Relaxed structures from a DFT study of N on O's site near the interface of amorphous HfO2 on amorphous InGaZn4O7

They can include metastable forms and reference structures, such as a clean host or a free molecule. Learned potentials proposed many of the starting structures, and made any amorphous part.

A periodic cell (Ga11Hf40In11NO156Zn44, charge +4, net moment 1 μB), relaxed in r2SCAN:
263
Lattice="11 0 0 0 11 0 0 0 26.5684" pbc="T T T"
O 4.376 8.757 0.567
O 3.037 6.58 0.669
O 0.179 7.292 0.667
In 1.413 2.496 0.885
Zn 2.021 8.264 0.945
O 6.518 8.683 0.904
O 9.468 9.496 0.947
Zn 10.867 10.882 0.93
Zn 7.5 6.793 1.147
O 1.711 10.093 1.143
O 6.129 5.469 1.304
O 5.291 0.067 1.438
O 1.414 4.492 1.421
Zn 5.72 1.934 1.483
N 5.322 8.404 1.458
In 7.653 10.483 1.693
Zn 4.262 5.549 1.838
Zn 3.354 10.93 1.917
O 10.69 1.598 1.999
Zn 10.069 7.968 2.249
O 5.035 3.472 2.45
O 7.559 1.425 2.496
O 2.556 1.685 2.474
O 8.722 4.064 2.76
Zn 6.753 4.34 2.792
O 8.382 7.186 2.782
Ga 9.141 2.306 2.85
Zn 1.322 5.177 3.163
O 3.307 5.514 3.543
Zn 5.287 8.695 3.494
O 6.945 9.794 3.62
Zn 0.868 1.739 3.657
O 10.99 6.44 3.701
In 3.553 3.122 3.772
O 4.019 10.273 3.806
O 10.231 9.133 3.954
Zn 5.762 0.295 4.245
In 8.892 5.68 4.18
O 1.576 3.481 4.337
O 9.904 1.802 4.54
O 2.136 8.246 4.463
O 6.895 4.93 4.664
Zn 8.237 8.797 4.712
Ga 0.344 7.884 4.791
Zn 10.159 10.893 4.789
Ga 3.281 6.771 4.909
O 1.291 0.25 5.041
O 4.964 2.019 4.955
O 4.944 7.582 5.062
Ga 2.706 9.943 5.054
Zn 6.282 3.366 5.539
O 8.179 7.164 5.712
Zn 0.903 4.586 5.845
O 9.939 4.885 5.874
Zn 9.49 2.986 6.148
O 8.868 10.263 6.107
Zn 6.388 6.242 6.23
O 2.323 5.899 6.254
O 5.976 10.768 6.251
Ga 1.177 1.319 6.607
O 0.041 7.828 6.589
Zn 5.218 8.94 6.644
Zn 4.661 1.2 6.736
O 7.692 2.324 6.687
O 3.318 9.565 6.756
Ga 7.639 0.408 6.889
O 0.431 2.959 6.911
O 5.31 4.522 6.908
In 9.406 6.501 7.328
O 2.835 1.125 7.369
Zn 10.264 9.499 7.478
O 0.007 0.327 7.633
Zn 3.646 5.17 7.6
O 5.857 7.561 7.82
Zn 1.497 7.274 7.949
O 7.771 5.303 8.031
In 6.546 3.582 8.446
Ga 2.651 10.384 8.393
O 5.233 1.919 8.475
O 7.623 0.144 8.693
Zn 0.651 3.882 8.703
O 10.958 5.744 8.652
O 9.325 8.306 8.745
O 1.305 9.118 8.745
O 3.199 6.757 8.782
O 2.6 4.046 8.943
Zn 3.317 2.259 9.189
Zn 4.489 8.148 9.318
Ga 0.219 0.938 9.378
In 6.82 6.427 9.488
O 4.195 10.114 9.49
Zn 5.772 0.381 9.561
O 2.024 0.689 9.774
O 10.681 2.611 9.788
O 5.365 4.916 10.003
In 7.982 9.44 9.951
O 10.048 10.905 10.328
O 7.373 3.148 10.426
Ga 10.393 6.006 10.412
Zn 8.26 1.418 10.487
In 3.296 5.462 10.476
O 6.292 8.181 10.482
In 0.119 9.06 10.505
O 8.536 6.175 10.808
O 4.063 2.1 11.032
O 0.68 7.144 11.04
O 6.976 0.036 11.114
Zn 5.581 3.364 11.376
O 3.881 7.28 11.467
In 3.4 10.99 11.495
Zn 8.505 4.326 11.579
O 10.527 4.614 11.646
O 9.161 8.906 11.621
Zn 10.833 2.685 11.753
O 1.646 9.834 11.943
O 2.413 4.697 12.199
Zn 2.236 7.979 12.165
Ga 5.391 8.061 12.201
O 9.147 1.674 12.301
Zn 9.522 10.744 12.314
Zn 2.784 2.679 12.426
Zn 8.44 7.368 12.534
O 4.833 9.767 12.507
O 1.054 1.865 12.972
Zn 6.425 10.874 12.979
Zn 0.589 5.531 13.082
O 5.173 4.04 13.175
O 6.59 7.106 13.216
O 3.802 0.918 13.448
O 8.241 4.191 13.503
O 1.528 7.185 13.744
Zn 1.139 10.931 13.74
O 6.613 1.683 13.809
Zn 3.52 4.987 13.819
Ga 8.334 2.372 13.872
Zn 6.532 5.168 13.871
O 9.697 6.71 13.852
O 10.3 10.052 13.919
Zn 10.86 8.199 14.315
O 7.207 9.64 14.287
O 2.969 3.144 14.435
O 10.953 4.332 14.63
Zn 4.135 10.262 14.599
Hf 4.856 2.23 14.714
O 4.551 8.261 14.788
O 2.234 9.767 14.915
Hf 1.113 2.719 15.011
O 9.405 1.629 15.177
Hf 9.315 5.338 15.339
Hf 2.638 7.752 15.449
Hf 8.802 10.372 15.382
O 3.106 5.775 15.507
O 7.276 5.982 15.501
Hf 6.522 7.931 15.471
O 1.026 0.89 15.64
O 4.818 0.692 16.03
O 5.094 3.785 16.051
O 8.527 8.393 16.09
O 8.214 3.841 16.204
O 0.684 7.986 16.158
O 7.601 0.521 16.538
O 10.288 10.061 16.656
O 1.823 3.342 16.828
Hf 1.364 10.309 16.9
O 5.422 6.583 17.024
O 5.958 9.118 17.031
O 9.847 6.078 17.138
Hf 8.787 2.142 17.19
Hf 3.398 4.63 17.171
O 2.942 8.796 17.23
Hf 6.604 4.773 17.338
Hf 10.114 8.093 17.445
Hf 5.906 0.084 17.666
O 1.982 0.728 18.134
O 10.269 3.56 18.07
Hf 4.529 7.953 18.19
O 10.176 1.086 18.312
O 7.273 2.874 18.298
O 3.011 6.25 18.352
Hf 0.932 2.331 18.532
O 4.925 4.284 18.521
O 7.699 5.819 18.724
O 0.355 9.433 18.674
O 8.788 8.688 18.945
O 7.517 0.273 19.016
O 4.759 9.908 18.966
O 5.116 1.52 19.222
O 2.352 3.821 19.23
Hf 9.562 5.136 19.171
O 0.339 6.901 19.406
Hf 9.401 10.642 19.556
O 5.679 7.471 19.869
Hf 4.213 3.243 20.096
Hf 1.907 5.719 20.068
Hf 7.224 2.014 20.246
Hf 7.693 7.747 20.326
O 8.644 3.663 20.39
Hf 1.06 8.765 20.393
Hf 4.347 10.992 20.542
O 0.643 2.022 20.556
O 2.785 7.608 20.645
O 2.4 10.307 20.618
O 8.982 1.141 20.845
O 10.956 4.698 20.753
O 8.995 6.428 20.93
O 5.927 3.413 21.121
O 10.884 10.35 21.092
O 3.338 1.683 21.215
O 3.62 5.056 21.189
O 8.371 9.542 21.337
O 6.189 0.533 21.401
Hf 9.996 2.747 21.571
Hf 4.704 7.437 21.674
Hf 1.584 0.723 21.849
O 4.722 9.489 21.913
O 6.719 8.04 22.246
O 10.924 8.008 22.173
Hf 10.281 5.887 22.391
O 1.427 6.011 22.363
O 7.908 2.55 22.719
O 5.75 5.923 22.691
Hf 6.607 10.115 22.671
Hf 6.59 4.096 22.938
Hf 9.908 9.918 22.894
O 10.842 1.18 22.978
O 1.841 3.364 23.063
Hf 3.055 4.804 23.136
O 1.577 9.764 23.11
O 10.335 3.959 23.209
O 8.311 5.551 23.431
O 3.57 7.316 23.38
Hf 1.536 7.758 23.536
O 4.678 3.539 23.644
O 8.287 10.931 23.568
O 2.327 1.04 23.833
O 8.771 8.375 23.946
Hf 7.122 7.078 24.108
O 5.722 0.565 24.216
Hf 0.542 2.546 24.475
O 0.036 6.795 24.642
Hf 7.798 1.562 24.652
O 5.719 8.744 24.706
Hf 3.968 2.011 24.816
O 7.214 3.627 24.95
Zn 9.146 4.219 24.887
O 2.585 5.763 24.916
O 10.782 9.711 24.87
O 9.543 2.16 25.138
Hf 1.791 10.52 25.098
O 5.621 6.104 25.3
Hf 4.055 7.27 25.43
O 2.31 8.512 25.374
O 2.398 2.981 25.661
O 10.972 4.183 25.747
Hf 9.822 8.145 25.72
O 3.642 0.135 25.825
Hf 5.534 10.396 25.944
O 0.728 1.004 26.044
O 8.232 6.927 25.964
Zn 5.943 4.372 26.222
O 7.347 0.254 26.279
O 5.166 2.573 26.31
Hf 1.14 5.654 26.342

A periodic cell (Ga11Hf40In11NO156Zn44, charge +4, net moment 1 μB), relaxed in r2SCAN:
263
Lattice="11 0 0 0 11 0 0 0 26.5684" pbc="T T T"
O 4.444 8.698 0.614
O 3.005 6.572 0.663
O 0.128 7.285 0.692
O 6.609 8.739 0.812
In 1.399 2.511 0.871
Zn 10.863 10.879 0.935
Zn 7.467 6.71 1.025
Zn 1.993 8.247 0.974
O 9.453 9.485 0.978
O 1.708 10.086 1.106
O 6.09 5.428 1.292
O 1.371 4.505 1.42
N 5.46 8.347 1.426
O 5.309 0.058 1.452
Zn 5.692 1.934 1.496
In 7.642 10.532 1.703
Zn 4.205 5.483 1.814
O 10.671 1.606 1.99
Zn 3.349 10.899 1.955
Zn 9.905 7.988 2.29
O 7.56 1.486 2.444
O 2.519 1.694 2.453
O 4.987 3.478 2.454
O 8.709 4.115 2.742
Ga 9.135 2.349 2.825
Zn 6.726 4.315 2.788
O 8.063 7.189 2.808
Zn 1.272 5.206 3.159
Zn 6.18 7.979 3.447
O 3.254 5.536 3.513
Zn 0.85 1.756 3.645
O 10.877 6.496 3.626
O 7.04 9.764 3.648
In 3.528 3.064 3.787
O 3.88 10.449 3.823
O 10.184 9.148 3.978
Zn 5.65 0.072 4.238
In 8.847 5.689 4.198
O 1.554 3.504 4.327
O 2.121 8.251 4.44
O 9.874 1.849 4.525
O 6.875 4.927 4.665
Ga 3.323 6.811 4.844
Ga 0.332 7.892 4.766
Zn 10.167 10.942 4.788
Zn 8.302 8.93 4.933
O 4.963 2.004 4.954
O 5.049 7.519 4.999
Ga 2.671 9.96 5.049
O 1.223 0.265 5.059
Zn 6.253 3.349 5.522
O 8.168 7.186 5.712
Zn 0.929 4.609 5.85
O 9.953 4.919 5.865
Zn 9.492 3.016 6.139
O 2.351 5.943 6.22
O 8.92 10.348 6.176
Zn 6.383 6.204 6.294
O 5.996 10.745 6.26
Ga 1.171 1.339 6.619
O 0.04 7.835 6.569
Zn 5.211 8.912 6.583
Zn 4.664 1.191 6.713
O 7.692 2.358 6.705
O 3.305 9.521 6.739
Ga 7.628 0.454 6.915
O 0.436 2.987 6.907
O 5.299 4.503 6.916
In 9.412 6.517 7.335
O 2.836 1.099 7.352
Zn 10.337 9.517 7.526
Zn 3.638 5.181 7.582
O 0.02 0.359 7.667
O 5.844 7.565 7.815
Zn 1.525 7.291 7.9
O 7.747 5.327 7.998
In 6.543 3.575 8.441
Ga 2.658 10.38 8.378
O 5.233 1.903 8.464
O 10.954 5.744 8.649
O 7.629 0.171 8.715
Zn 0.655 3.889 8.708
O 9.322 8.316 8.729
O 1.287 9.127 8.724
O 3.194 6.758 8.777
O 2.606 4.043 8.929
Zn 3.33 2.258 9.183
Zn 4.495 8.147 9.299
Ga 0.239 0.95 9.409
In 6.817 6.425 9.493
O 4.193 10.105 9.481
Zn 5.766 0.375 9.568
O 2.046 0.688 9.778
O 10.696 2.623 9.803
In 7.988 9.443 9.949
O 5.365 4.916 9.999
O 10.068 10.901 10.34
O 7.374 3.155 10.419
Ga 10.401 6.006 10.411
Zn 8.247 1.419 10.489
In 3.293 5.46 10.469
O 6.297 8.184 10.475
In 0.133 9.059 10.52
O 8.54 6.173 10.797
O 4.072 2.101 11.03
O 0.691 7.142 11.037
O 6.973 0.028 11.122
Zn 5.583 3.369 11.376
O 3.888 7.273 11.462
In 3.404 10.988 11.493
Zn 8.507 4.328 11.578
O 9.165 8.901 11.615
O 10.527 4.621 11.652
Zn 10.829 2.692 11.768
O 1.656 9.825 11.944
O 2.414 4.692 12.192
Zn 2.249 7.972 12.17
Ga 5.396 8.058 12.194
O 9.142 1.675 12.297
Zn 9.521 10.745 12.314
Zn 2.784 2.675 12.422
Zn 8.444 7.367 12.533
O 4.832 9.761 12.505
O 1.054 1.858 12.971
Zn 6.423 10.868 12.986
Zn 0.589 5.53 13.088
O 5.173 4.037 13.175
O 6.594 7.101 13.209
O 3.8 0.911 13.446
O 8.238 4.187 13.499
O 1.53 7.181 13.744
Zn 1.141 10.927 13.743
O 6.61 1.679 13.81
Zn 3.518 4.981 13.817
Ga 8.33 2.369 13.873
Zn 6.53 5.166 13.869
O 9.698 6.705 13.851
O 10.3 10.046 13.914
Zn 10.862 8.194 14.319
O 7.208 9.632 14.287
O 2.966 3.137 14.43
O 10.95 4.325 14.629
Zn 4.133 10.255 14.599
Hf 4.852 2.223 14.714
O 4.551 8.255 14.787
O 2.233 9.759 14.915
Hf 1.112 2.714 15.012
O 9.404 1.621 15.172
Hf 9.312 5.334 15.339
Hf 8.804 10.364 15.381
O 3.101 5.767 15.506
O 7.275 5.976 15.498
Hf 2.639 7.745 15.452
Hf 6.521 7.925 15.472
O 1.029 0.884 15.64
O 4.818 0.683 16.027
O 5.087 3.777 16.049
O 8.529 8.385 16.088
O 8.211 3.831 16.197
O 0.686 7.974 16.159
O 7.604 0.509 16.54
O 10.294 10.051 16.649
O 1.823 3.335 16.827
Hf 1.366 10.303 16.902
O 5.417 6.575 17.02
O 5.96 9.109 17.034
O 9.847 6.072 17.137
Hf 8.786 2.134 17.187
Hf 3.394 4.625 17.173
O 2.943 8.79 17.231
Hf 6.599 4.76 17.333
Hf 10.116 8.088 17.446
Hf 5.906 0.076 17.669
O 1.982 0.723 18.136
O 10.267 3.55 18.061
Hf 4.53 7.943 18.192
O 10.172 1.076 18.31
O 7.268 2.859 18.292
O 3.011 6.245 18.355
Hf 0.927 2.323 18.534
O 4.921 4.274 18.519
O 7.692 5.8 18.71
O 0.353 9.43 18.675
O 8.784 8.684 18.939
O 7.512 0.26 19.02
O 4.756 9.901 18.966
O 5.113 1.511 19.222
O 2.347 3.816 19.228
Hf 9.553 5.125 19.163
O 0.343 6.901 19.408
Hf 9.399 10.633 19.56
O 5.678 7.464 19.871
Hf 4.206 3.233 20.095
Hf 1.904 5.712 20.071
Hf 7.22 2.002 20.246
Hf 7.691 7.753 20.328
O 8.643 3.653 20.379
Hf 1.056 8.758 20.396
Hf 4.344 10.983 20.544
O 0.639 2.012 20.554
O 2.397 10.298 20.628
O 10.953 4.693 20.745
O 2.781 7.6 20.653
O 8.979 1.133 20.843
O 8.992 6.426 20.911
O 5.923 3.409 21.113
O 10.882 10.342 21.096
O 3.336 1.674 21.216
O 3.615 5.043 21.195
O 8.374 9.533 21.337
O 6.183 0.525 21.407
Hf 9.992 2.74 21.57
Hf 4.697 7.429 21.677
Hf 1.581 0.717 21.856
O 4.717 9.48 21.912
O 6.716 8.036 22.244
O 10.918 7.996 22.176
Hf 10.276 5.881 22.375
O 1.422 6 22.365
O 7.906 2.548 22.705
O 5.745 5.918 22.698
Hf 6.596 10.111 22.686
Hf 6.585 4.088 22.927
Hf 9.908 9.913 22.901
O 10.836 1.173 22.977
O 1.829 3.339 23.044
Hf 3.039 4.781 23.14
O 1.556 9.755 23.125
O 10.331 3.957 23.202
O 8.306 5.546 23.402
O 3.571 7.319 23.387
Hf 1.539 7.749 23.538
O 4.673 3.527 23.643
O 8.287 10.932 23.559
O 2.325 1.02 23.841
O 8.758 8.378 23.958
Hf 7.115 7.067 24.09
O 5.722 0.555 24.216
Hf 0.537 2.538 24.472
Hf 7.795 1.559 24.649
O 0.038 6.804 24.653
O 5.719 8.742 24.696
Hf 3.969 1.986 24.811
O 7.207 3.624 24.937
Zn 9.14 4.225 24.878
O 2.578 5.756 24.913
O 10.769 9.715 24.891
O 9.539 2.165 25.133
Hf 1.79 10.51 25.124
O 5.628 6.111 25.311
Hf 4.046 7.266 25.44
O 2.305 8.499 25.386
O 2.399 2.972 25.646
O 10.973 4.181 25.735
Hf 9.822 8.145 25.729
O 3.651 0.113 25.831
O 8.277 6.843 25.923
O 0.72 1.005 26.045
Hf 5.546 10.381 25.963
Zn 5.909 4.35 26.192
O 7.355 0.268 26.268
O 5.151 2.559 26.314
Hf 1.115 5.67 26.338

A periodic cell (Ga11Hf40In11NO156Zn44, charge +3), relaxed in r2SCAN:
263
Lattice="11 0 0 0 11 0 0 0 26.5684" pbc="T T T"
O 7.348 8.821 0.216
O 2.85 6.672 0.552
O 0.028 7.326 0.631
O 4.725 8.464 0.619
In 1.561 2.545 0.811
Zn 1.792 8.311 0.894
Zn 7.386 6.919 1.018
Zn 0.059 10.951 1.035
O 9.7 9.609 1.064
Zn 6.001 1.757 1.334
O 1.412 4.531 1.351
O 6.074 5.511 1.365
O 1.802 10.073 1.429
O 5.383 10.871 1.458
In 7.785 10.365 1.649
Zn 4.234 6.016 1.823
N 4.836 7.973 1.753
Zn 3.466 10.95 1.948
O 10.856 1.694 1.999
Zn 10.079 8.001 2.296
O 2.699 1.748 2.393
O 7.741 1.282 2.537
O 5.418 3.153 2.531
O 8.393 7.155 2.672
Ga 9.251 2.289 2.836
O 8.801 4.043 2.764
Zn 6.848 4.372 2.757
Zn 1.396 5.166 3.116
Zn 5.392 8.83 3.443
O 3.405 5.522 3.502
Zn 1.024 1.781 3.633
In 3.741 3.178 3.642
O 7.054 9.807 3.644
O 0.077 6.463 3.671
O 4.136 10.365 3.87
O 10.284 9.13 4.013
In 8.957 5.711 4.124
Zn 5.926 0.403 4.221
O 1.745 3.507 4.295
O 10.024 1.821 4.538
O 2.227 8.265 4.471
O 6.969 4.971 4.651
Ga 0.437 7.886 4.792
Zn 8.305 8.858 4.791
Zn 10.244 10.918 4.78
Ga 3.379 6.787 4.891
O 1.383 0.279 5.029
O 5.028 2.058 5
O 5.029 7.619 5.038
Ga 2.795 9.968 5.055
Zn 6.34 3.409 5.511
O 8.262 7.179 5.696
Zn 1.005 4.588 5.792
O 10.03 4.91 5.824
Zn 9.567 3.017 6.108
O 8.956 10.309 6.137
O 2.416 5.91 6.23
Zn 6.436 6.293 6.155
O 6.069 10.803 6.249
Ga 1.251 1.34 6.596
O 0.119 7.826 6.593
Zn 5.3 8.981 6.587
Zn 4.719 1.213 6.731
O 7.776 2.36 6.693
O 3.387 9.577 6.766
Ga 7.715 0.45 6.909
O 0.518 2.988 6.884
O 5.402 4.574 6.912
In 9.479 6.493 7.303
O 2.895 1.134 7.388
Zn 10.346 9.51 7.479
O 0.089 0.346 7.634
Zn 3.721 5.183 7.594
O 5.948 7.601 7.786
Zn 1.566 7.288 7.95
O 7.878 5.298 8.06
In 6.627 3.588 8.423
Ga 2.697 10.398 8.392
O 5.291 1.941 8.476
O 7.674 0.177 8.715
Zn 0.716 3.896 8.681
O 0.012 5.752 8.653
O 1.349 9.13 8.744
O 3.269 6.78 8.784
O 9.386 8.333 8.753
O 2.664 4.065 8.931
Zn 3.37 2.272 9.186
Zn 4.569 8.181 9.228
Ga 0.271 0.949 9.384
In 6.863 6.429 9.461
O 4.238 10.124 9.489
Zn 5.8 0.406 9.572
O 2.072 0.693 9.788
O 10.749 2.632 9.775
In 7.996 9.44 9.941
O 5.409 4.929 9.999
O 10.093 10.928 10.339
O 7.403 3.147 10.424
Ga 10.414 6.004 10.404
Zn 8.278 1.409 10.488
In 3.341 5.47 10.48
O 6.291 8.173 10.463
In 0.126 9.06 10.489
O 8.559 6.193 10.808
O 4.093 2.099 11.037
O 0.69 7.152 11.036
O 6.991 0.026 11.123
Zn 5.605 3.372 11.366
In 3.41 10.982 11.496
Zn 8.511 4.341 11.578
O 10.527 4.618 11.648
O 3.876 7.219 11.57
O 9.166 8.922 11.617
Zn 10.836 2.69 11.743
O 1.65 9.827 11.943
O 2.404 4.679 12.174
Zn 2.227 7.974 12.181
Ga 5.394 8.052 12.188
O 9.152 1.679 12.306
Zn 9.537 10.75 12.324
Zn 2.781 2.673 12.408
Zn 8.446 7.383 12.532
O 4.841 9.758 12.499
O 1.05 1.847 12.954
Zn 6.426 10.864 12.987
Zn 0.581 5.524 13.092
O 5.165 4.04 13.166
O 6.6 7.118 13.212
O 3.791 0.9 13.451
O 8.219 4.189 13.495
Zn 1.132 10.913 13.733
O 6.597 1.68 13.81
Zn 3.503 4.982 13.799
O 1.5 7.179 13.756
Ga 8.319 2.37 13.873
Zn 6.513 5.185 13.854
O 9.675 6.706 13.861
O 10.281 10.041 13.938
Zn 10.839 8.189 14.347
O 7.193 9.645 14.316
O 2.949 3.133 14.417
O 10.923 4.312 14.62
Zn 4.122 10.255 14.608
Hf 4.836 2.226 14.713
O 4.539 8.268 14.805
O 2.216 9.751 14.912
Hf 1.09 2.7 14.995
O 9.373 1.618 15.187
Hf 9.28 5.324 15.329
Hf 8.792 10.36 15.416
O 3.076 5.764 15.49
O 7.24 5.981 15.5
Hf 2.623 7.745 15.456
Hf 6.505 7.937 15.499
O 1.007 0.871 15.629
O 4.801 0.693 16.037
O 5.046 3.78 16.044
O 8.506 8.389 16.122
O 8.161 3.828 16.184
O 0.67 7.968 16.179
O 7.583 0.5 16.577
O 10.283 10.036 16.686
O 1.78 3.326 16.808
Hf 1.347 10.294 16.906
O 5.379 6.591 17.023
O 9.805 6.067 17.117
O 5.936 9.114 17.072
Hf 8.74 2.15 17.2
Hf 3.337 4.63 17.165
O 2.927 8.803 17.226
Hf 6.555 4.768 17.325
Hf 10.113 8.067 17.494
Hf 5.869 0.086 17.694
O 1.932 0.726 18.14
O 10.218 3.556 18.061
Hf 4.491 7.948 18.21
O 10.114 1.073 18.32
O 7.222 2.876 18.299
O 2.95 6.254 18.346
Hf 0.871 2.326 18.531
O 4.866 4.296 18.503
O 7.649 5.814 18.689
O 0.38 9.394 18.697
O 8.762 8.703 18.971
O 4.704 9.917 18.99
O 7.449 0.279 19.064
O 5.08 1.527 19.232
O 2.279 3.838 19.194
Hf 9.515 5.156 19.159
O 0.217 6.839 19.343
Hf 9.332 10.661 19.593
O 5.595 7.45 19.902
Hf 4.146 3.26 20.078
Hf 1.814 5.723 20.059
Hf 7.164 2.038 20.278
Hf 7.618 7.767 20.34
O 8.597 3.668 20.385
O 0.548 2.022 20.539
Hf 1.013 8.814 20.456
Hf 4.301 0.015 20.565
O 2.692 7.585 20.641
O 2.346 10.333 20.682
O 10.87 4.688 20.776
O 8.923 1.167 20.878
O 8.913 6.434 20.889
O 5.862 3.479 21.094
O 10.799 10.369 21.107
O 3.268 1.721 21.151
O 3.452 4.952 21.246
O 6.128 0.562 21.445
O 8.282 9.557 21.361
Hf 9.937 2.786 21.588
Hf 4.608 7.463 21.73
Hf 1.529 0.798 21.875
O 4.696 9.504 21.912
O 10.785 7.984 22.168
O 6.65 8.001 22.251
Hf 10.138 5.882 22.405
O 1.301 5.967 22.386
O 7.792 2.586 22.7
Hf 6.6 10.102 22.671
O 5.548 5.946 22.804
O 1.571 3.142 22.91
Hf 6.47 4.119 22.942
Hf 9.893 9.942 22.963
O 10.787 1.123 23.057
Hf 2.8 4.584 23.135
O 1.353 9.742 23.087
O 10.155 3.983 23.273
O 8.124 5.579 23.294
O 3.385 7.449 23.354
O 4.546 3.449 23.602
Hf 1.339 7.713 23.575
O 8.254 10.969 23.593
O 2.553 0.857 23.717
O 8.542 8.438 24.049
Hf 6.993 7.054 24.152
O 5.727 0.52 24.268
Hf 0.325 2.576 24.545
Hf 7.752 1.637 24.647
O 10.848 6.771 24.631
O 5.536 8.672 24.674
Hf 4.026 1.876 24.822
O 2.426 5.744 24.825
O 10.698 9.614 24.915
O 7.127 3.677 24.963
Hf 1.8 10.506 25.011
Zn 8.972 4.598 25.07
O 9.479 2.119 25.248
Hf 3.919 7.241 25.328
O 5.516 6.098 25.403
O 2.195 8.527 25.393
O 2.334 2.955 25.458
O 10.851 4.202 25.778
O 8.331 6.476 25.859
Hf 9.492 8.26 25.859
O 3.681 10.972 25.874
O 0.799 0.971 26.023
Hf 5.679 10.286 26.003
Zn 5.83 4.358 26.302
Hf 0.992 5.723 26.303
O 7.263 0.552 26.377
O 5.049 2.577 26.375
